Computed values

- extra oxygen atom in an interstitial position near the boundary between HfO₂ (amorphous) and MoS₂ (monolayer), 0.1 Å into the monolayer MoS2 from interface 1, bonded to 1 S at charge 0, bonded to 1 H + 1 Hf at charge -2: HSE06+D3(BJ) (remark: one site in one model; a metastable level; this method missed its lab check) CTL (0/-1) referenced to the VBM of single-layer MoS₂ 2.02 eV, thermodynamic (0/-1) charge-state transition level below the CB minimum of single-layer MoS₂ 0.10 eV, (0/-1) charge transition level above the a-HfO₂ VBM 2.84 eV, (0/-1) charge transition level below the CBM of amorphous HfO₂ 2.71 eV
- extra hydrogen atom in an interstitial position near the boundary between Al₂O₃ (amorphous) and MoS₂ (monolayer), 0.4 Å into the monolayer MoS2 from interface 2, bonded to 1 O at charge +1, bonded to 1 Al at charge -1: TASK (remark: one site in one model; not converged with the cell's size; its depth differs with its charge; the same calculation in HSE06 missed its lab check) CTL (+1/-1) referenced to the VBM of single-layer MoS₂ 1.55 eV